First-principles data

Formula; Symmetry; Case; expt.; Functional; Remark; Surface energy [J/m2]
BiPr2Sn3(113) surface; Amm2; -; -; r²SCAN; -; 0.74
27R-silicon carbide(01-12) surface; R3m; -; SiC (hexagonal, P63mc): mean surface energy 3 J/m²; r2SCAN+rVV10; may be polar; 3.51
BN3Ti6(10-2) surface; P21/m; -; -; r²SCAN; -; 2.28
GeO32Pt7S8(102) surface; P-1; -; -; r²SCAN; perhaps lowered by a distortion; 0.46
NiRhGe2; Pmc21; (110) surface, no spin; -; r²SCAN; -; 1.41
chalcopyrite ZnGeSb2; I-42d; (001) surface; -; r²SCAN; may be polar; 0.64
AsFSrZn(103) surface; P4/nmm; -; -; r²SCAN; -; 0.71
LaPtZr(102) surface; Pnma; -; -; r²SCAN; -; 1.24
HfNi4Pd; F-43m; (110) surface; -; r²SCAN; -; 2.40
LaOSn(102) surface; P4/nmm; -; -; r²SCAN; -; 0.73
Au4ScZr(110) surface; P4/mmm; -; -; r²SCAN; -; 1.25
Mg2HgSe3; Cmc21; (110) surface; -; r2SCAN+rVV10; -; 0.43